| Formula | Symmetry | System | Functional | Remark | Result | measured |
|---|---|---|---|---|---|---|
| ZrNb2C2 | - | (100) film, about 10 Å thick (on the ordered crystal's own axes) | DFT-HSE06 | - | calculated energy band gap 0.00 eV | - |
| AgGaS2 | Pna21 | (010) surface, 7.9 Å film | PET-OMAD-S (machine-learned potential) | - | γ_surf 0.37 J m⁻² | - |
| rhombohedral Ba4IrS6 | #167 | - | LAK | - | ΔHf -1.82 eV per atom | - |
| tetragonal zirconia | - | - | TASK | - | calculated largest eigenvalue gap in the neighborhood of the Fermi level 5.211 eV; calculated energy gap between occupied and unoccupied states 5.211 eV | band gap = 5.8 eV (tetragonal) |
| cubic Cr6InSi | #200 | - | DFT-r2SCAN | - | a 4.639 angstrom | - |
| tetragonal LiAl4InS4Se4 | #111 | - | DFT-PBEsol | doubtful | harmonic mean of the directional hole effective masses 1.147 m_0 | - |
| cubic AuInSb | #216 | Sb_Au[0] defect, 48-atom cell | DFT-HSE06 | - | density of electronic states g(E) within roughly 0.4 eV on either side of the Fermi level 0.426 states/eV per atom | - |
| trigonal Ti2Pt2Se5Te3 | #156 | Sb_Te defect (site 2 of 3), 1 in 9 | HSE06+D3(BJ) | - | net spin magnetic moment per cell 0.530 μ_B; largest on-site spin moment 0.220 μ_B | - |
| rhombohedral Sc4PtCu2Ga | #166 | - | r²SCAN+SOC | - | density of electronic states g(E) within roughly 0.2 eV on either side of the Fermi level 0.640 states/eV per atom | - |
| rhombohedral ScTl2InBr6 | #146 | Se_Br defect (site 2 of 2), 1 in 18 | DFT-HSE06 | doubtful: a label or description may not fit the structure that was computed | d_avg (doped site to nearest atom) 2.604 angstrom | - |
| monoclinic Pb4CdSe2Te3 | #8 | Cd_Pb[0] defect (site 4 of 4), 30-atom cell, from the pure elements | DFT-r2SCAN | - | formation energy E_f 0.23 eV | - |
| AuCu5Sn4 | P1 | neutral Cu vacancy (next to 2 Au, 3 Cu and 5 Sn), 30-atom cell, from the pure elements | DFT (LDA) | doubtful: it includes the strain energy of another functional's geometry | formation energy E_f -0.23 eV | - |
| Fe2PtPdSi2 | P4mm | - | DFT-PBEsol | - | density of electronic states g(E) within roughly 0.4 eV on either side of the Fermi level 0.666 states/eV per atom; near-EF spin polarization -64.47 %; largest on-site spin moment 1.779 μ_B | - |
| stannite Cu2CdSnS4 | I-42m | Na substituting for Sn, 1 in 4 | DFT-HSE06 | - | calculated largest eigenvalue gap in the neighborhood of the Fermi level 0.771 eV; calculated energy gap between occupied and unoccupied states 0.000 eV; largest on-site spin moment 0.094 μ_B | undoped Cu2CdSnS4 (tetragonal, I-42m): band gap = 1.39 eV |
| orthorhombic SrCaPd2P2 | #25 | - | DFT-r2SCAN | doubtful: the cell and its end members may not have kept one structure | enthalpy of mixing ΔH_mix from the Pmc21 end members CaPdP and SrPdP 13.58 meV atom⁻¹ | - |
| orthorhombic Pt7Ag5 | #25 | V_Pt[0] defect (site 2 of 5), 36-atom cell | DFT-PBEsol | - | density of electronic states g(E) within roughly 0.4 eV on either side of the Fermi level 0.730 states/eV per atom | - |
| tetragonal ScNi2Al2 | #129 | (100)-oriented surface, 5.7 Å film | DFT-HSE06 | doubtful: it includes the strain energy of another functional's geometry | γ_surf 1.75 J m⁻² | - |
| orthorhombic W3VS6Se2 | #44 | Se_W[0] defect (next to 6 S), 24-atom cell | r²SCAN+D3(BJ) | - | density of electronic states g(E) within roughly 0.4 eV on either side of the Fermi level 0.242 states/eV per atom | - |
| rhombohedral BaRh2In | #166 | (11-20)-oriented surface, 9.2 Å film | DFT-PBEsol | - | density of electronic states g(E) within roughly 0.2 eV on either side of the Fermi level 0.679 states/eV per atom | - |
| trigonal IrGe4 | #152 | Pt_Ge defect (site 2 of 3), 1 in 24 | DFT-r2SCAN | - | a 6.250 angstrom; c-axis length 7.833 angstrom; average nearest-neighbor distance at the 4-coordinate dopant site 2.502 angstrom; volume change per atom 0.891 % | - |
| tetragonal Zr4Cu3 | #139 | (101)-oriented surface, 12.7 Å film | DFT (LDA) | doubtful: it includes the strain energy of another functional's geometry | γ_surf 2.24 J m⁻² | - |
| monoclinic Pt2AuAg8 | #12 | - | DFT-PBEsol | - | atomic volume 16.3 Å³/atom | - |
| hexagonal NbMoCN | #187 | - | DFT-HSE06 | - | density of electronic states g(E) within roughly 0.4 eV on either side of the Fermi level 0.265 states/eV per atom | - |
| orthorhombic Au4ZnGe | #70 | (010)-oriented surface, 11.3 Å film | DFT (LDA) | - | calculated energy band gap 0.00 eV | - |